{"formula": "Pca2₁ Hf0.5Zr0.5O2 with 12.5% Sc on cation sites, compensated by vacancies on 3.12% of O sites", "case": "fully relaxed, one Hf14Zr14Sc4O62 special quasirandom structure (SQS), single-domain, x_1 along the long axis and x_3 along P, with P referenced to fluorite", "xc": "r2SCAN meta-GGA", "remark": "not checked against measurements", "C11 [GPa]": 321, "C22 [GPa]": 390, "C33 [GPa]": 402, "C23 [GPa]": 130, "C13 [GPa]": 99, "C12 [GPa]": 131}
{"formula": "amorphous In-Ga oxide (In:Ga = 3:1)", "case": "O atom (neighbours Ga at 1.80 Å (which has 4 O), In at 2.16 Å (6 O), In at 2.18 Å (5 O); 2.98 Å from the defect) at an O vacancy (charge +2; the missing O was bonded to 2 In and 1 Ga; nearest metals In at 2.5 Å, In at 2.6 Å, Ga at 2.9 Å, Ga at 3.1 Å and In at 3.5 Å)", "xc": "r2SCAN meta-GGA", "remark": "not checked against measurements; a learned potential made the glass; without the cell's charged background, about 0.2 eV higher per unit of positive charge; with the core hole its sign may differ", "initial-state O 1s core-level shift (CLS) from the mean O binding energy in the defect-free film [eV]": -0.19, "defect-induced initial-state shift in the O 1s binding energy of the same atom [eV]": -0.22}
{"formula": "a free-standing (110) film of 8 cation layers cut from monoclinic (P21/c) HfO2", "case": "with 3 × (O replaced by NH) on each face per 38 Å² cell", "xc": "r2SCAN+rVV10", "remark": "not checked against measurements; sensitive to the arrangement of H; the k-mesh can miss a band edge", "electron affinity E_vac − E_C (bulk E_C, avg. of both faces) [eV]": 0.83}
{"formula": "Mg at the Cu(111)/TiN(111) coincidence interface with N-terminated TiN", "case": "areal solute density 1/0.66 nm⁻², commensurate 4:3 surface cells, θ = 30°, ε(TiN) = -2.4%, -2.4%", "xc": "r2SCAN meta-GGA", "remark": "this method missed its lab check; an idealized interface, with no sites tried inside the TiN; the two sides sheared, so it depends on the coverage", "solute-induced change in the work of separation per solute atom in the Rice-Wang model, solute on the Cu side after fracture (negative = embrittling) [eV]": 0.51, "areal change in interface separation energy caused by the solute, solute left on the Cu surface [J/m²]": 0.12}
{"formula": "a-In-Zn-O (cation ratio In:Zn = 5:1)", "case": "O atom (bonded to 4 In; 3.28 Å from the defect) at interstitial H (charge +1; as a hydroxyl; nearest metals In at 2.6 Å, In at 2.7 Å, In at 2.7 Å, In at 2.8 Å and In at 3.0 Å)", "xc": "r2SCAN meta-GGA", "remark": "not checked against measurements; a learned potential made the glass; without the cell's charged background, about 0.2 eV higher per unit of positive charge; with the core hole its sign may differ", "initial-state O 1s core-level shift (CLS) from the mean O binding energy in the defect-free film [eV]": 0.42, "defect-induced initial-state shift in the O 1s binding energy of the same atom [eV]": -0.03}
{"formula": "isolated neutral Li–Ti diatomic system", "case": "unrestricted formalism, lowest electronic state obtained", "xc": "scalar-relativistic r2SCAN", "net number of unpaired electrons at 0.07 Å": 5, "net number of unpaired electrons at 0.1 Å": 5, "net number of unpaired electrons at 0.125 Å": 5, "net number of unpaired electrons at 0.15 Å": 1, "net number of unpaired electrons at 0.2 Å": 1, "net number of unpaired electrons at 0.25 Å": 1}
{"formula": "Al3Sc", "sg": "Pm-3m", "case": "free-standing 1.18 nm thick (111) film, 5 atomic layers, with 3.5 F atoms/nm² adsorbed in an ordered layer on the top face", "xc": "r2SCAN meta-GGA", "density of states at the Fermi energy per conductor atom [states/(eV atom)]": 0.419}
{"formula": "low-density a-InGaZnO4 model with ρ = 4.75 g·cm⁻³", "case": "O atom (bonded to 1 Ga and 2 Zn; to 1 In, 1 Ga and 2 Zn without the defect; 2.28 Å from the defect) at interstitial H (charge -1; as a hydroxyl; nearest metals Ga at 2.5 Å, Zn at 2.5 Å, Ga at 2.9 Å, Zn at 2.9 Å and Zn at 3.2 Å)", "xc": "HSE06 on r2SCAN geometries", "remark": "such values missed their lab check; a learned potential made the glass; metals trap two of the electrons, and in HSE06 such forms are almost never as stable as charge +1; includes a lasting rearrangement of the glass", "¹⁷O NMR quadrupolar coupling parameter C_Q [MHz]": 4.75}
{"formula": "polar dissociation of an isolated InF2(OH) molecule to InF2⁺ and OH⁻ by electron impact", "xc": "CCSD(T)//ωB97X-D3(BJ)", "remark": "not checked against measurements", "thermochemical threshold at 0 K [eV]": 10.72}
{"formula": "alpha-quartz silica", "case": "substitutional platinum impurity at the silicon site (PtSi)", "xc": "HSE06 hybrid DFT", "remark": "spin-orbit coupling matters here, and is left out; less sure for a partly filled d or f shell; the host's gap may be too narrow", "(0/+) thermodynamic transition level above the valence band edge [eV]": 1.43, "(0/+) thermodynamic transition level below the conduction band edge [eV]": 6.39, "(-/0) thermodynamic transition level above the valence band edge [eV]": 3.47, "(-/0) thermodynamic transition level below the conduction band edge [eV]": 4.35, "(2-/-) thermodynamic transition level above the valence band edge [eV]": 5.38, "(2-/-) thermodynamic transition level below the conduction band edge [eV]": 2.44}
{"formula": "amorphous multicomponent oxide with In, Ga and Zn cations in a mole ratio of 4:2:3", "case": "Ga atom (with a share of the trapped electrons; neighbours O at 1.82, 1.84 and 1.90 Å; nearest metal In at 2.90 Å; 1.59 Å from the defect) at an O vacancy (charge 0; the missing O was bonded to 2 In and 1 Ga; nearest metals Ga at 1.6 Å, In at 1.8 Å, In at 1.9 Å, In at 3.1 Å and Ga at 3.3 Å)", "xc": "HSE06 on r2SCAN geometries", "remark": "such values missed their lab check; a learned potential made the glass", "⁷¹Ga C_Q [MHz]": 15.9, "asymmetry η_Q of the quadrupole coupling tensor": 0.50}
{"formula": "otherwise H-covered Si(110)", "case": "band of the Si-H stretch of SiH bonded to three Si (2 modes per cell) at the reacting site before the step SiH3* → SiH* + H2(g) (at two bonded surface atoms (Ge-SiH3 and Ge-H)), 1.3 nm² cell", "xc": "rev-vdW-DF2", "remark": "not checked against measurements", "IR band intensity per simulation cell (electric field along the surface normal) [km/mol]": 15}
{"formula": "Σ3 (110)/(114)[1-10] asymmetric tilt grain boundary in fluorite CoSi2", "xc": "RPBE", "remark": "not checked against measurements; may include another fault beside the boundary; a lower structure may exist; may depend on the cell's size", "grain boundary energy per unit area [J/m²]": 0.948}
{"formula": "4H-silicon carbide", "case": "substitutional magnesium impurity at the silicon site (MgSi), Si(k) site, total magnetization 2 μ_B (q = 0) and 1 μ_B (q = -1)", "xc": "r2SCAN meta-GGA", "remark": "from an extrapolated curve; such barriers missed their lab check, and real ones can be far lower", "classical thermal barrier for hole capture from the 1D configuration-coordinate model, starting charge state -1 [eV]": 0.11}
{"formula": "GaAs", "sg": "F-43m", "case": "in biaxial tension in (111), equal strains in the plane, free along its normal", "xc": "r2SCAN meta-GGA", "Ga-As bond length (most elongated bond) under a biaxial strain of 10% [angstrom]": 2.641, "Ga-As bond length (most elongated bond) under a biaxial strain of 12% [angstrom]": 2.681, "Ga-As bond length (most elongated bond) under a biaxial strain of 14% [angstrom]": 2.721, "Ga-As bond length (most elongated bond) under a biaxial strain of 16% [angstrom]": 2.762, "Ga-As bond length (most elongated bond) under a biaxial strain of 18% [angstrom]": 2.804, "Ga-As bond length (most elongated bond) under a biaxial strain of 20% [angstrom]": 2.847}
{"formula": "Si2H6(ads) on TiSi(210) (Si-term., b < c < a)", "xc": "RPBE//rev-vdW-DF2", "remark": "the same calculation in rev-vdW-DF2 missed its lab check on binding energies; an adsorbate has partly split", "harmonic Gibbs free energy of adsorption at 10 Pa and 200 °C [eV]": 0.51, "harmonic Gibbs free energy of adsorption at 10 Pa and 300 °C [eV]": 0.79, "harmonic Gibbs free energy of adsorption at 10 Pa and 400 °C [eV]": 1.06}
{"formula": "gaseous RuCl3Br", "case": "name: bromotrichlororuthenium", "xc": "CCSD(T)//ωB97X-D3(BJ)", "remark": "not checked against measurements", "E(neutral) − E(anion) at the anion's equilibrium geometry [eV]": 4.72}
{"formula": "isolated neutral As–In diatomic system", "case": "unrestricted formalism, lowest electronic state obtained", "xc": "scalar-relativistic r2SCAN", "⟨S²⟩ value at R = 1.3 Å": 0.00, "⟨S²⟩ value at R = 1.4 Å": 0.00, "⟨S²⟩ value at R = 1.5 Å": 0.00, "⟨S²⟩ value at R = 1.6 Å": 0.00, "⟨S²⟩ value at R = 1.8 Å": 0.00, "⟨S²⟩ value at R = 2 Å": 2.01}
{"formula": "the Σ61 (954)[-111] symmetric tilt grain boundary in bcc Mo", "xc": "RPBE", "remark": "not checked against measurements", "work of separation [J/m²]": 4.24}
{"formula": "cleavage of Al(C2H5)2F adsorbed on IrAl(110) into Al(C2H5)F and C2H5 surface species", "xc": "non-spin-polarized r2SCAN+rVV10//rev-vdW-DF2 in VASP", "remark": "the same calculation in rev-vdW-DF2 missed its lab check; these minima needn't be the lowest", "forward barrier height from the neighbouring reactant-side minimum to the transition state [eV]": 0.107, "reverse reaction barrier, E_b,rev, from the minimum reached by downhill relaxation from the TS to the product side [eV]": -0.015}
{"formula": "aqueous Ga(OH)2(H2O)-PH2 + OH⁻ reaction (Ga–P cleavage, GaP cluster model)", "case": "no further explicit waters, etchant at 1 mol/L, hydrolysis", "xc": "DLPNO-CCSD(T)/CBS//B3LYP-D4 plus ωB97M-V/SMD solvation", "remark": "this method missed its lab check; the change with temperature is unreliable; the metal has fewer neighbors than in many solids, so may react far more easily than its film; the metal may hold too few waters; with so few waters the separated reactants lie too high, so the etchant seems too reactive; ωB97M-V's barriers on metals are below measured ones", "log10 of the Eyring rate constant per bond (s⁻¹) at 80 °C and 1 M etchant": -1.9}
{"formula": "Al(N(CH3)2)F2 fragment on the aluminum-terminated RuAl(100) surface", "xc": "rev-vdW-DF2", "shortest interfacial Al–Ru bond, adsorbate Al to surface Ru [angstrom]": 2.55, "minimum Al-Al bond length between adsorbate and surface [angstrom]": 2.67, "shortest interfacial N–Al bond, adsorbate N to surface Al [angstrom]": 2.03, "shortest interfacial F–Al bond, adsorbate F to surface Al [angstrom]": 1.89, "d(Al–N) in the adsorbate [angstrom]": 1.95, "d(C–N) in the adsorbate [angstrom]": 1.48}
{"formula": "Cu2O(100) with a bridging OH density of 5.6 nm⁻², as a model of the native oxide on Cu", "case": "reaction RuCpEt(CO)2 → C9H9O2Ru* + H* (by C-H scission; RuCpEt(CO)2 = dicarbonyl(cyclopentadienyl)(ethyl)ruthenium), A = 1.43 nm² per cell", "xc": "r2SCAN+rVV10", "remark": "not checked against measurements", "reaction energy from the separated reactants to the adsorbed products, with the surface annealed [eV]": -0.78}
{"formula": "the aqueous cleavage of the Si-O bond of Si(OH)3-OSiH3 (a cluster model of SiO2) by acetic acid", "case": "3 further explicit waters, etchant at 1 mol/L, associative path", "xc": "ωB97M-V/SMD//B3LYP-D4", "remark": "this method missed its lab check", "Gibbs free energy of activation ΔG‡ at 25 °C for the greatest climb from the reactants or any previously reached minimum [kJ mol⁻¹]": 79.2, "log10 of the Eyring rate constant per bond (s⁻¹) at 25 °C and 1 M etchant": -1.1, "decimal logarithm of the second-order Eyring rate coefficient per bond in dm³ mol⁻¹ s⁻¹ at 25 °C and infinite dilution": -1.1}
{"formula": "isolated neutral Fe–Kr diatomic system", "case": "putative electronic ground state", "xc": "scalar-relativistic r2SCAN", "energy of the HOMO with the atoms 1.2 Å apart [eV]": -3.94, "energy of the HOMO with the atoms 1.3 Å apart [eV]": -4.00, "energy of the HOMO with the atoms 1.4 Å apart [eV]": -3.68, "energy of the HOMO with the atoms 1.5 Å apart [eV]": -3.43, "energy of the HOMO with the atoms 1.6 Å apart [eV]": -3.24, "energy of the HOMO with the atoms 1.8 Å apart [eV]": -3.56}
{"formula": "gaseous GaOBr", "case": "name: bromooxogallium", "xc": "ωB97X-D3(BJ)", "Ga partial atomic charge (Hirshfeld) [e]": 0.58, "O partial atomic charge (Hirshfeld) [e]": -0.50, "Br partial atomic charge (Hirshfeld) [e]": -0.08}
{"formula": "non-polar Pbcn phase of HfO2 with 3.12% of the cations replaced by Ba and 1.56% of the O sites vacant for charge compensation", "case": "-2% biaxial strain relative to the polar phase's (001) plane, lowest-energy orientation for this phase, one Hf31BaO63 SQS cell", "xc": "r2SCAN+rVV10", "effective coordination of Ba atoms": 6.1, "mean bond distance of Ba to its bonded neighbours [angstrom]": 2.578, "effective coordination of Hf atoms": 5.7, "mean bond distance of Hf to its bonded neighbours [angstrom]": 2.072, "effective coordination of O atoms": 2.8, "mean bond distance of O to its bonded neighbours [angstrom]": 2.073}
{"formula": "tungsten carbide", "sg": "P-6m2", "case": "freestanding 0.6-nm-diameter nanowire oriented along the [2-1-10] direction, W4C4 per period, 8 atoms in total", "xc": "PBEsol on rescaled r2SCAN geometries", "remark": "not checked against measurements", "energy per atom relative to the bulk crystal at 0 K [eV per atom]": 1.816, "excess energy normalized by the nominal surface area at 0 K [J/m²]": 4.24}
{"formula": "hydrolysis of the Mo–O bond in the MoO3 cluster model MoO2(OH)-OMoO2OH by H2O in aqueous solution", "case": "neat H₂O, hydrolytic route, 3 added explicit H₂O", "xc": "LC-ωPBE-D3(BJ)/SMD//B3LYP-D4", "remark": "this method missed its lab check; includes the metal's uptake of water; the metal may hold too few waters; forms with a further bridge, which can be much lower, were left out", "Gibbs energy change ΔG for forming the prereaction complex from the separated reactants at 25 °C [kJ mol⁻¹]": 7.0, "ΔG of the product complex vs. separated reactants (25 °C) [kJ mol⁻¹]": 21.6}
{"formula": "gas-phase dissociative electron attachment e⁻ + SiH2(OiPr) → SiH2⁻ + OiPr", "xc": "B2GP-PLYP-D3(BJ)//ωB97X-D3(BJ)", "remark": "not checked against measurements", "thermochemical threshold at 0 K [eV]": 2.86}
{"formula": "the reaction Ru(CH2CHCHCH2)(PhEt)* → Ru(cyclo[C(CHCH3)CHCHCHCHCH])(CH2CHCHCH2)* + H* on Ru(0001)", "case": "PhEt: ethylbenzene", "xc": "optB88-vdW//rev-vdW-DF2", "remark": "this method puts whole depositions too far uphill", "ΔE of reaction with adsorbates at infinite separation [eV]": -1.06}
{"formula": "interstitial H near the interface of SiO2 on the polar faces of 4H-SiC", "case": "0.3 Å into the amorphous SiO2 from interface 2, the C face, (000-1), of 4H-SiC against SiO2, bonded to 1 C + 1 Si at charge +1, bonded to 1 Si at charge -1, Fermi level at the VBM of 4H-SiC, against H2 molecules", "xc": "HSE06 hybrid DFT", "remark": "one site in one model; not converged with the cell's size; its depth differs with its charge; not checked against measurements", "formation energy (q = -1) [eV]": 3.95}